DFT results

| Compound | System | Functional | Remark | Bader charge of O (ground state) [e] |
|---|---|---|---|---|
| bare (001) surface of monoclinic HfO2 | surface O atom (bonded to 2 Hf, and to O of the adsorbate; 0.3 Å below the adsorbate-free surface's top heavy atom) beside adsorbed atomic O, adsorbate coverage of 0.95 per nm² | r2SCAN on r2SCAN+rVV10 geometries | the surface is metastable, as it has a lower form | -0.72 |